Task: estimate the r2SCAN+rVV10 result for AgUBr₆ (space group C2).
Answer: nearest-neighbour U–Br distance 2.68 angstrom and nearest-neighbour Ag–Br distance 2.74 angstrom

Q: What does r2SCAN+U give for TlPuVCl6 (space group P-31c)?
A: The nearest-neighbour V–Cl distance is 2.51 angstrom, the nearest-neighbour Pu–Cl distance is 2.74 angstrom and the nearest-neighbour Tl–Cl distance is 3.21 angstrom.